Computed values

* wurtzite MgTe in P63mc, carriers: holes: PBEsol, with HSE06's band energies acoustic phonons' share of the holes' resistance, to the nearest 5% 15 %, holes' density-of-states mass on HSE06's bands 1.54 mₑ